First-principles data

* reduced-density amorphous InGaZnO4 (ρ = 4.75 g cm⁻³), O atom (bonded to 2 In and 2 Zn at 1.90 to 2.25 Å), defect-free, quenched sample 8: LAK on r2SCAN geometries (remark: such values missed their lab check; a learned potential made the glass) ¹⁷O NMR quadrupolar coupling parameter C_Q -1.69 MHz